Relaxed structures from a DFT study of a Ga dangling bond (backed by three N) near the interface of SiO2 on GaN(1-100)

They can include metastable forms and reference structures, such as a clean host or a free molecule. Learned potentials proposed many of the starting structures, and made any amorphous part.

A reaction's end (Ga80H5N80O70Si35, charge +1), relaxed in HSE06:
270
Lattice="12.7344 0 0 0 10.3688 0 -0.7418 0.9081 25.2844" pbc="T T T"
N 10.895 4.701 0.429
Ga 10.905 2.726 0.602
N 4.573 4.833 0.636
Ga 1.394 8.041 0.605
N 1.462 10.031 0.61
Ga 1.404 2.791 0.694
N 7.715 4.608 0.71
N 1.396 4.743 0.68
Ga 10.933 7.933 0.66
Ga 7.738 8.015 0.705
N 10.852 9.887 0.653
Ga 4.592 2.875 0.808
Ga 4.551 8.053 0.81
N 4.62 10.008 0.839
Ga 7.731 2.694 0.946
N 7.696 9.983 0.916
Ga 12.52 0.235 1.5
Ga 9.339 5.361 1.55
Ga 12.483 5.422 1.475
N 12.511 2.185 1.583
Ga 2.968 5.477 1.597
N 9.344 7.309 1.635
N 12.552 7.374 1.595
Ga 9.347 0.209 1.726
Ga 2.985 0.278 1.696
N 2.981 2.229 1.693
N 9.403 2.153 1.733
Ga 6.17 5.422 1.655
N 2.919 7.418 1.679
N 6.158 7.365 1.695
Ga 6.146 0.265 1.842
N 6.112 2.203 1.841
Ga 12.51 2.82 3.418
N 2.972 4.808 3.443
N 9.348 4.772 3.427
N 12.505 4.784 3.359
Ga 12.533 8.004 3.426
N 12.528 9.969 3.384
Ga 9.371 2.819 3.523
Ga 2.967 2.852 3.507
N 6.152 4.799 3.502
Ga 2.941 8.022 3.504
Ga 6.158 7.996 3.527
Ga 9.351 7.968 3.468
N 9.351 9.926 3.533
N 2.965 9.979 3.509
Ga 6.149 2.85 3.61
N 6.148 9.946 3.619
Ga 1.352 5.426 4.34
Ga 10.945 5.417 4.347
Ga 1.352 0.247 4.372
Ga 10.962 0.221 4.381
N 1.357 2.203 4.388
N 10.961 2.178 4.418
Ga 4.547 5.44 4.402
Ga 7.769 5.419 4.391
N 1.356 7.378 4.422
N 4.539 7.386 4.433
N 7.763 7.364 4.428
N 10.958 7.367 4.396
Ga 4.539 0.245 4.46
Ga 7.77 0.225 4.454
N 4.537 2.2 4.467
N 7.774 2.185 4.456
Ga 1.362 2.835 6.218
Ga 10.94 2.828 6.236
N 1.364 4.791 6.201
N 4.559 4.795 6.248
N 7.761 4.784 6.241
N 10.937 4.785 6.208
Ga 1.37 8.016 6.25
Ga 10.954 8.006 6.232
N 1.368 9.973 6.224
N 10.95 9.961 6.231
Ga 4.553 2.842 6.274
Ga 7.767 2.83 6.271
Ga 4.546 8.016 6.267
Ga 7.759 8.007 6.257
N 4.545 9.967 6.285
N 7.759 9.96 6.285
Ga 2.951 5.433 7.136
Ga 12.517 5.425 7.144
N 2.95 2.196 7.158
N 6.161 2.195 7.174
N 9.357 2.191 7.19
N 12.52 2.191 7.163
Ga 6.166 5.426 7.15
Ga 9.356 5.42 7.154
N -0.199 7.378 7.21
N 2.952 7.386 7.212
N 6.148 7.377 7.175
N 9.365 7.372 7.164
Ga -0.21 10.605 7.152
Ga 2.948 10.61 7.16
Ga 6.152 10.607 7.158
Ga 9.363 10.604 7.156
Ga -0.228 2.839 8.977
Ga 2.96 2.842 8.968
Ga 6.17 2.843 8.991
Ga 9.343 2.836 9.019
N -0.22 4.795 8.998
N 2.954 4.799 8.98
N 6.17 4.795 9.001
N 9.353 4.785 9.006
Ga 6.149 8.011 9.004
Ga 9.369 8.014 8.986
N -0.21 9.963 8.998
N 2.957 9.974 9.009
N 6.147 9.964 8.995
N 9.352 9.972 8.997
Ga -0.188 8.012 9.052
Ga 2.956 8.024 9.056
N 1.369 2.18 9.872
N 4.565 2.186 9.881
N 10.934 2.202 9.947
Ga 4.56 5.444 9.871
Ga 7.77 5.407 9.939
Ga 1.368 5.459 9.903
N 7.765 7.36 9.87
Ga 1.362 10.587 9.908
Ga 4.565 10.598 9.887
Ga 7.742 10.628 9.873
Ga 10.94 10.613 9.908
N 7.74 2.214 9.96
Ga 10.928 5.414 9.951
N 4.551 7.397 9.99
N 10.951 7.369 9.958
N 1.399 7.406 10.088
Ga 1.353 2.895 11.632
Ga 7.776 8.032 11.65
Ga 4.579 2.869 11.665
N 1.361 4.843 11.722
N 4.562 4.813 11.683
N 7.719 9.979 11.675
N 10.948 9.953 11.729
Ga 7.721 2.841 11.815
Ga 10.934 2.857 11.775
N 7.787 4.781 11.811
N 10.908 4.802 11.81
Ga 4.583 8.001 11.849
Ga 10.952 8.002 11.774
N 1.383 9.932 11.78
N 4.538 9.956 11.76
Ga 1.401 7.991 12.008
N 2.949 2.233 12.525
Ga 2.96 10.697 12.475
N -0.165 2.152 12.616
N 9.339 2.15 12.644
Ga 2.983 5.415 12.647
N 6.252 7.336 12.624
Ga 9.323 10.588 12.589
N 6.093 2.142 12.734
Ga 6.152 5.376 12.665
N 9.321 7.431 12.658
Ga -0.232 10.558 12.698
Ga 6.167 10.556 12.684
Ga -0.221 5.374 12.759
Ga 9.345 5.449 12.821
N -0.242 7.33 12.911
N 3.105 7.376 13.105
H 9.37 2.417 13.628
Si 0.034 2.762 14.248
Si 2.892 2.878 14.174
O 5.945 4.401 14.186
O 2.89 4.451 14.151
O 6.068 9.539 14.195
O 9.145 9.791 14.185
Si 5.748 2.83 14.342
O -0.154 4.341 14.255
Si 6.376 7.972 14.268
Si 9.22 8.199 14.259
O -0.153 9.618 14.265
H 2.341 10.572 14.284
Si 12.167 8.09 14.519
H 2.982 10.174 14.482
O 9.497 5.077 14.596
O 1.514 2.275 14.767
O 4.255 2.311 14.803
Si 3.639 7.456 14.878
O 7.833 7.62 14.896
O 10.618 7.806 14.935
O 5.217 7.082 14.962
O 11.655 1.928 15.056
O 6.635 2.151 15.465
O 3.668 8.935 15.62
O 2.841 6.443 15.828
O 0.167 7.391 15.761
Si 9.37 4.729 16.162
O 7.905 4.141 16.455
Si 11.371 2.308 16.603
O 10.398 3.561 16.588
Si 7.275 2.725 16.832
O 8.257 1.508 17.141
O 0.045 2.722 17.257
O 9.596 5.878 17.268
Si 3.891 9.181 17.259
O 10.777 1.047 17.404
Si 0.092 7.592 17.385
Si 2.785 6.417 17.465
O 0.381 9.169 17.584
O 2.764 10.294 17.58
O 1.253 6.602 17.929
O 3.646 7.716 17.902
O 5.267 9.658 17.976
O 6.329 3.012 18.087
O 3.423 5.107 18.141
Si 9.366 1.093 18.198
O 11.48 7.278 18.186
Si 1.437 9.994 18.47
Si 10.113 6.546 18.641
Si 0.446 2.514 18.809
O 9.03 10.036 18.785
O 0.835 0.976 19.058
O 1.659 3.475 19.107
O 8.943 7.53 19.144
O 9.427 2.247 19.329
Si 3.113 4.045 19.339
O 4.169 2.839 19.376
Si 5.752 2.589 19.527
O 1.876 9.009 19.642
Si 5.629 9.874 19.579
O 11.96 2.943 19.748
O 6.053 1.041 19.805
Si 8.553 8.923 19.834
O 10.435 5.617 19.947
O 6.935 9.003 20.014
Si 10.61 2.402 20.428
O 4.315 9.598 20.501
O 6.393 3.424 20.759
O 3.131 4.713 20.796
Si 2.93 8.798 20.829
O 3.35 7.264 20.913
O 10.908 0.92 20.957
O 8.173 5.326 21.168
O 5.491 5.827 21.233
O 9.416 9.128 21.204
Si 9.773 5.085 21.337
O 10.11 3.506 21.484
Si 3.894 5.907 21.53
Si 6.7 4.793 21.557
O 12.054 8.995 21.779
Si 10.712 9.924 21.794
O 2.053 9.171 22.119
O 10.349 5.763 22.723
Si 0.581 9.299 22.788
O 3.49 5.806 23.103
O 0.313 10.88 23.123
O 6.71 4.684 23.179
O 10.52 10.431 23.308
O 8.209 11.04 23.842
O 2.628 0.885 23.86
O 5.426 11.067 23.903
O 8.275 6.608 23.967
Si 9.88 6.463 24.116
O 5.633 6.817 24.147
O 0.564 8.438 24.15
Si 9.742 1.034 24.294
Si 1.096 1.288 24.27
Si 6.904 5.856 24.265
O 10.086 2.595 24.378
O 0.79 2.849 24.379
Si 4.041 6.621 24.373
O 10.448 7.919 24.385
Si 4.029 1.297 24.512
O 3.479 8.097 24.531
H 7.04 8.728 24.475
Si 6.857 1.166 24.556
O 4.072 2.889 24.556
O 6.945 2.737 24.671
H 0.685 5.985 24.998
